First-principles data

compound; space group; system; theory; remark; highest optical phonon frequency at Γ [cm-1]
SrAgAs; P63/mmc; +2.4% uniaxial strain along [1-100]; PBE; "doubtful: differences from other cells or methods may come from unequal k-meshes, smearings or other settings; without LO-TO splitting"; 164